DFT results

compound	system	functional	remark	initial-state In 1s binding-energy shift (relative to its element's mean in the defect-free film) [eV]	initial-state In 1s binding-energy shift (relative to the same atom without the defect) [eV]
InGaZnO$_4$ in the amorphous phase	In atom (bonded to 6 O; 3.42 Å from the defect) at interstitial H (charge -1; as H on metal; nearest metals Zn at 1.7 Å, Ga at 1.7 Å, Ga at 3.1 Å, In at 3.4 Å and In at 3.4 Å)	r2SCAN	not checked against measurements; a learned potential made the glass; usually not the lowest form at this charge; includes a lasting rearrangement of the glass; without the cell's charged background, about 0.2 eV higher per unit of positive charge; with the core hole its sign may differ	0.26	-0.05